Computed values

TM predicts that rutile WO2 [P42/mnm] (+1% biaxial strain in the (100) plane) has a N(E) within ~0.2 eV of EF of 0.268 states/eV per atom, a strain-induced change in total energy of 2.236 meV/atom and a mean in-plane stress σ∥ (positive = tensile) of 3.402 GPa.

DFT (PBEsol) gives CaLa2Mg [P4mm] a ΔEf of -0.01 eV per atom.

DFT (PBEsol) predicts that NaCuC2 [P4/mmm] has an arithmetic mean of the Voigt and Reuss shear moduli of 22.89 GPa, a Hill-averaged Young's modulus of 58.95 GPa, a C11 of 42.84 GPa, a C12 of 14.55 GPa and a C13 of 3.32 GPa.

DFT (PBEsol) gives cesium hexafluoroosmate(V) [R-3m] (+3.6% shear strain between [1-100] and [11-20]) (remark: without LO-TO splitting) a highest-frequency Γ mode without LO–TO splitting of 664 1/cm.